We ran r²SCAN on SbAlO3 [R3m] and found that its ε(0) is 15.8.

We ran HISS on Ta4Ru3Al [P4/mmm] and found that its calculated band gap is 0.00 eV.

When LaCeIr₂Ga₆ [Amm2] is calculated with r²SCAN, the V/N is 19.4 A^3/atom.

When HfN [P63/mmc] is calculated with r²SCAN, the Debye temperature ΘD from the average sound velocity is 519.9 K. When HfN (B1, Fm-3m) is measured, the Debye temperature is 421 K (calorimetric, computed per mole of metal atoms only, low-temperature specific heat).

When NaAlMo2O8 [P-3m1] is calculated with r²SCAN (remark: doubtful), the directional harmonic mean hole mass ⟨1/mh*⟩⁻¹ is 2.438 m_0.

We ran GGA-PBEsol on Y₃ScAg₄ [Im3̄m] and found that its density is 6.985 g/cm^3, its nearest-neighbor distance averaged over all atoms is 3.061 angstrom, its cell length a is 7.070 angstrom, its average distance from Y to its 8 nearest neighbors is 3.061 angstrom and its average distance from Sc to its 8 nearest neighbors is 3.061 angstrom.

When NaAlSe₂ [C2] is calculated with r2SCANh, the calculated minimum direct energy gap is 3.919 eV.

We ran HSE on B₅N₃PAs [Imm2] and found that its calculated minimum direct energy gap is 1.197 eV.

When GaAlBN₃ [Imm2] is calculated with PET-MAD-S 1.6 (machine-learned potential), the V/N is 9.1 A^3/atom.

When InBr2I [P63/mmc] is calculated with r²SCAN (remark: without LO-TO splitting), the ω_max(Γ) is 198 cm⁻¹.

We ran r²SCAN on Sc3N2 [P-3m1] (+1.5% biaxial strain in the (0001) plane) and found that its V/N is 14.5 A^3/atom.

We ran PET-MAD-S 1.6 (machine-learned potential) on CdHgZn6S8 [P3m1] and found that its enthalpy of formation is -0.87 eV atom⁻¹.